DFT (PBEsol) run on In2Sb2Al3As7 (R3m), on the lattice of In2Ga2Al3As7 finished: density of states within about 0.4 eV of the Fermi level = 0.356 states/eV per atom
DFT (PBEsol) run on NiK4O4 (C2/m), spins alternating (010) planes finished: density of states within about 0.4 eV of the Fermi level = 0.664 states/eV per atom, largest spin moment on one atom = 0.882 μB, energy relative to the ferromagnetic start = 33.99 meV per Ni atom
DFT (PBEsol) run on TiLa3Sb5 (P6_3/mcm) (remark: doubtful: the k-mesh, or the interpolation on it, may be too coarse) finished: density of states within about 0.4 eV of the Fermi level = 0.456 states/eV per atom
DFT (r2SCAN) run on Cr3NiN (P-4m2) finished: density of states within about 0.4 eV of the Fermi level = 1.153 states/eV per atom, shear modulus (Hill average) = 83.03 GPa, Young's modulus (Hill average) = 226.7 GPa, elastic constant C11 = 505.5 GPa, elastic constant C12 = 183.4 GPa, elastic constant C13 = 166.1 GPa
DFT (r2SCAN) run on Cr8N (P4_2/mnm) finished: density of states within about 0.4 eV of the Fermi level = 0.876 states/eV per atom, shear modulus (Hill average) = 127.0 GPa, Young's modulus (Hill average) = 330.9 GPa, elastic constant C11 = 433.8 GPa, elastic constant C12 = 235.8 GPa, elastic constant C13 = 169.5 GPa
DFT (r2SCAN) run on NbZr2CrN4 (I-4m2), spins alternating (001) planes finished: density of states within about 0.4 eV of the Fermi level = 0.327 states/eV per atom, largest spin moment on one atom = 3.098 μB
r2SCAN+rVV10 run on Cr2OTeCl2 (Pmmn), at 1 GPa finished: density of states within about 0.4 eV of the Fermi level = 0.386 states/eV per atom, spin polarisation near the Fermi level = 89.00 %, largest spin moment on one atom = 3.172 μB
DFT-LDA run on VTi3C2P2 (P-3m1) finished: density of states within about 0.4 eV of the Fermi level = 0.460 states/eV per atom
DFT (PBEsol) run on HgSn2PbTe4 (Cmmm) finished: density of states within about 0.4 eV of the Fermi level = 0.322 states/eV per atom, energy relative to the P2/m order = -0.221 meV/atom
DFT-LDA run on Pd3NbGe2 (P6_3/mmc) finished: density of states within about 0.4 eV of the Fermi level = 0.710 states/eV per atom
vdW-DF-cx run on Mn4MgCaO10 (Amm2) (remark: not the ground state) finished: density of states within about 0.4 eV of the Fermi level = 0.303 states/eV per atom, spin polarisation near the Fermi level = 53.27 %, largest spin moment on one atom = 2.505 μB
rSCAN run on Zn9Te2SeC9 (P-62m) finished: density of states within about 0.4 eV of the Fermi level = 0.298 states/eV per atom